r2SCAN ΔSCF gives an O atom (neighbours Ga at 1.86 Å (which has 4 O), Zn at 1.94 Å (4 O), Zn at 2.06 Å (4 O), Zn at 2.09 Å (5 O); 2.32 Å from the defect) at an O vacancy (charge +2; the missing O was bonded to 1 In and 3 Zn; nearest metals Zn at 2.1 Å, In at 2.2 Å, Zn at 2.7 Å, Zn at 2.8 Å and Ga at 3.3 Å) in amorphous InGaZnO4 of low density (5.53 g/cm³) (remark: not checked against measurements; a learned potential made the glass; without the cell's charged background, about 0.2 eV higher per unit of positive charge) a core-level O 1s binding-energy shift (relative to its element's mean in the defect-free film) of 0.88 eV.
r2SCAN+rVV10 predicts that CoCp2 adsorbed on β-Si3N4(0001) with 6.0 NH2 and 6.0 NH per nm² (molecularly adsorbed at 0.67 per nm²) (remark: not checked against measurements) has an adsorption energy (negative if bound) of -0.53 eV.
r2SCAN on HSE06 geometries gives an iron-on-silicon substitution in low quartz (SiO2) (charge -1, spin 5/2, about C2 symmetry, nucleus: O with 2 Si at 1.60 to 1.62 Å, 4.34 Å from the atom with the most spin, mean of 2 alike) (remark: in a test radical the isotropic part was over 25% off the all-electron value) an isotropic ¹⁷O hyperfine coupling a of -1.13 MHz and an axial ¹⁷O hyperfine coupling b (A∥ = a + 2b) of -0.21 MHz.
HSE06 gives interstitial W in monoclinic HfO2 (P21/c) (charge +1, spin 1/2, about C1 symmetry, nucleus: W with 6 O at 2.09 to 2.21 Å and 4 Hf at 2.59 to 2.84 Å, part of the defect and with the most spin) (remark: transition-metal guests' couplings missed their lab check; much of the isotropic part may be the PAW potential's error; the PAW potential made test molecules' isotropic parts too large; the orbital term is left out, and may be large; the isotropic part lacks core polarization; in a test radical the isotropic part was over 25% off the all-electron value) an isotropic ¹⁸³W hyperfine coupling a of 243 MHz.
PBEsol predicts that a single Ru adatom on Cu(100) with Ag in a quarter of its top layer (remark: the same calculation in r2SCAN+rVV10 missed its lab check on metal adatoms; the adatom is metastable, as it's lower once it enters or rearranges the surface; the added element's arrangement is assumed) has an adsorption energy from the free atom (negative if bound) of -4.228 eV.
r2SCAN+rVV10//rev-vdW-DF2 predicts that Ru(cyclo[CH2CHCHCHCHCH])(CO)3 adsorbed on Ru(0001) precovered with 7.5 CO per nm² (supercell area of 1.59 nm²) (remark: the same calculation in rev-vdW-DF2 missed its lab check on clean surfaces) has a formation energy (against Ru(s), CH4(g), H2O(g) and H2(g)) of 10.36 eV.
transition-state theory on r2SCAN+rVV10 predicts that the reaction Zr(NMe2)4 → C8H23N4Zr* + H* (by C-H scission; Zr(NMe2)4 = tetrakis(dimethylamido)zirconium) at a full inhibitor layer of aniline (bound by aniline → C6H6N* + ½ H2; 2.0 per nm²), less one molecule per cell, on bare W(110) surface (1.48 nm² supercell, gas pressure 10 Pa) (remark: not checked against measurements; from a constrained structure, not a true saddle; with estimated vibrations) has a Arrhenius activation energy of the reaction from the adsorbed state (250 °C) of 0.20 eV, a log10 of the prefactor of the reaction from the adsorbed state in s⁻¹ (250 °C) of 13.1, a log10 of the rate constant of the reaction from the adsorbed state in s⁻¹ (250 °C) of 11.2, a log10 of the reverse rate constant in s⁻¹ (250 °C) of -1.6 and a log10 of the reaction probability per collision (250 °C) of 0.0.
rev-vdW-DF2 gives cyclo[C(CH)CCHCHCH]* on Si-terminated IrSi(011) (lattice axes b < a < c) (remark: this method missed its lab check) a formation energy (against CH4(g) and H2(g)) of 6.82 eV.
r2SCAN+rVV10 predicts that the band of the rock of CH3 bonded to Si (mixed with the antisymmetric Si-C stretch of CH3 bonded to Si; the 3rd highest in wavenumber of 3 such; 3 modes per cell) at the reacting site after the step SiMe3Cl → SiMe3* + Cl* on p(2×2) buckled-dimer reconstruction of clean Si(100) (1.2 nm² surface cell) (remark: the product may have lower forms) has a share of the named motion in the band of 70 %.